When Co at the Σ5 (210)[001] symmetric tilt grain boundary in fcc Rh (one solute atom per 0.81 nm²) is calculated with r2SCAN (remark: this method missed its lab check), the minimum segregation energy over all sites, relative to a substitutional site in bulk Rh (negative if bound) is -0.26 eV.